First-principles data

Mg2TiAl [F222] by PBEsol+SOC (remark: doubtful: it includes the strain energy of another functional's geometry) -> energy relative to the composition-weighted average of Ti3Al and Mg3Al in their I4/mmm forms 165.1 meV per atom